DFT results

With r2SCAN+D3(BJ), we obtain for a (100) slab of Cs2IrFCl5 (space group I4mm) (slab thickness = 7.1 Å) a γ_surf of 0.18 J/m^2.
Calculations on a (11-20) slab of RhPtCu2 (space group R3m) (slab thickness = 8.0 Å) with HSE (remark: doubtful: it includes the strain energy of another functional's geometry) yield a γ_surf of 1.94 J/m^2.
With LDA, we obtain for a (110) slab of Cd2HgTe3 (space group Cmc21) (slab thickness = 13.8 Å) (remark: doubtful: it includes the strain energy of another functional's geometry) a γ_surf of 0.26 J/m^2.
With HSE, we obtain for a (010) slab of IrCo2Cu2Al5 (space group C2/m) (slab thickness = 6.0 Å) (remark: doubtful: it includes the strain energy of another functional's geometry) a γ_surf of 1.80 J/m^2.
With r²SCAN, we obtain for a (110) slab of CuSnSb2 (space group I-42d) (slab thickness = 4.3 Å) a γ_surf of 0.49 J/m^2.
Calculations on a (100) slab of MoPt3 (space group I4/mmm) (slab thickness = 5.8 Å) with HSE (remark: doubtful: it includes the strain energy of another functional's geometry) yield a γ_surf of 2.58 J/m^2.
With HSE, we obtain for the (010) surface of Ti6Ir5 (space group Cmmm) (12.7 Å film) (remark: doubtful: it includes the strain energy of another functional's geometry) a γ_surf of 1.97 J/m^2.
Calculations on a (001) slab of WIr2Al8 (space group Immm) (slab thickness = 5.5 Å) with GGA-PBEsol yield a γ_surf of 2.05 J/m^2.
With r²SCAN, we obtain for the (100) surface of BaZn2InSn (space group P4/nmm) (7.0 Å film) a γ_surf of 0.76 J/m^2.
Calculations on a (010) slab of AgCuAu2Sn2 (space group Cmme) (slab thickness = 19.9 Å) with r²SCAN yield a γ_surf of 0.75 J/m^2.
Calculations on a (001) slab of LaRh4Sn6 (space group I-42m) (slab thickness = 4.8 Å) with HSE (remark: doubtful: it includes the strain energy of another functional's geometry) yield a γ_surf of 1.13 J/m^2.
Calculations on a (100) slab of Rb2N3I (space group P4/mbm) (slab thickness = 6.2 Å) with MS1 (remark: doubtful: it includes the strain energy of another functional's geometry) yield a γ_surf of 0.14 J/m^2.